Simulation summary

otherwise clean InN(10-10), reaction CH3* → CH2* + H* (decomposition of an adsorbed fragment; the group's H moves to a surface N atom that is three or more bonds from its site, and its C atom bonds to a surface In atom that is two bonds from its site) at two bonded surface atoms (In-CH3 and N-H), 1.61 nm² cell by r²SCAN+rVV10 → zero-point vibrational energy (ZPVE) correction to the reaction energy 0.00 eV
zinc-blende SiC (3C, F-43m) with 3.12% Se substitution on the Si sublattice (1.5×10²¹ dopants/cm³), non-SOC calculation, ordered array of charge-neutral dopants, undoped r2SCAN cell parameters, dopant point group -43m by r2SCAN (remark: the same calculation in HSE06 missed its lab check; another form is close in energy, and other methods may prefer it) → rigid-band conductivity effective mass of the pure host at the same free-electron density 0.413 mₑ, unscreened plasma energy of the undoped host in the rigid-band approximation at the same electron concentration 3.18 eV
bond cleavage in adsorbed SiI2N(C(CH3)(NCH(CH3)2))(CH(CH3)2) yielding the adsorbates SiIN(C(CH3)(NCH(CH3)2))(CH(CH3)2) and I on CoSi2(110) with mixed Co/Si termination by r²SCAN+rVV10//rev-vdW-DF2 (remark: the same calculation in rev-vdW-DF2 missed its lab check; the saddle has no imaginary mode on a rigid slab) → Ea from the adsorbed reactant 0.14 eV
clean tantalum-terminated θ-TaN(0001) surface, etch step CH3F(g) → CH3 (on 3 Ta) + F (on 3 Ta) (CH3F breaking its C-F bond), 0.89 nm² supercell by r²SCAN+rVV10 (remark: not checked against measurements; a structure isn't fully relaxed; its electronic state is in doubt; the surface is metastable, as it has a lower form) → energy of the transition state relative to the isolated reactants -0.07 eV
Si (silicon), Au_Si-Si_i associate, total spin moment of 1 μB in the 0 charge state and 0 μB in the -1 charge state, with a metastable structure in the -1 charge state by HSE06 (remark: it has rearranged away from the named sites; one charge is never the lowest (negative U); such values missed their lab check) → energy released on relaxing charge state 0 from the equilibrium geometry of charge state -1 to its own 0.01 eV, Huang–Rhys factor for lattice relaxation after the charge-state change -1 → 0, evaluated in charge state 0 0.23, effective harmonic phonon energy of the q = 0 potential energy curve in the 0/-1 configuration coordinate diagram 33 meV, energy released on relaxing charge state -1 from the equilibrium geometry of charge state 0 to its own 0.01 eV, Huang–Rhys factor for lattice relaxation after the charge-state change 0 → -1, evaluated in charge state -1 0.23, effective harmonic phonon energy of the q = -1 potential energy curve in the 0/-1 configuration coordinate diagram 33 meV
bare β-Ga2O3(010), surface O atom (bonded to Ga, and to Mo of the adsorbate; 0.2 Å above the adsorbate-free surface's top heavy atom) beside intact adsorbed MoO2Cl2, coverage 0.73 per nm² by r²SCAN ΔSCF on r²SCAN+rVV10 geometries (remark: its lab check passed, but had no case like this; the surface is metastable, as it has a lower form; at best metastable, as a reacted form is lower) → O 1s binding energy (referenced to the vacuum level of the adsorbate-free surface, calibrated to one measured line) 537.18 eV, O 1s CLS relative to the substrate component 0.84 eV, ΔBE_initial(O 1s) vs. substrate peak 1.26 eV, final-state (screening) contribution to the O 1s binding energy shift from the substrate line -0.42 eV
surface-hydroxylated (0001) α-Al2O3 (areal density of bridging OH = 15.3 nm⁻²), C atom (in a molecule with no bond to the surface; bonded to 3 H and Si; one of 3 alike) of intact adsorbed SiMe3(NMe2), adsorbed at a surface density of 0.73 × 10¹⁴ per cm² by HSE06 ΔSCF on r²SCAN+rVV10 geometries (remark: its lab check passed, but had no case like this) → C 1s binding energy (referenced to the vacuum level of the adsorbate-free surface, calibrated to one measured line) 288.89 eV
elementary step Al(CH3)I* → Al(CH3)* + I* on the Al/Cu-terminated η2-CuAl(001) surface, with cell axes ordered b < c < a by RPBE//rev-vdW-DF2 (remark: this method puts whole depositions too far uphill) → reaction energy with each species adsorbed separately -0.14 eV